Calculated properties

Formula  Functional  Smallest bond length between P of the adsorbate and Mo of the surface [angstrom]  F–P bond length in the adsorbate [angstrom]
PF3 surface species on tetragonal MoSi2(110) with Mo and Si in the outermost layer  rev-vdW-DF2  2.35  1.59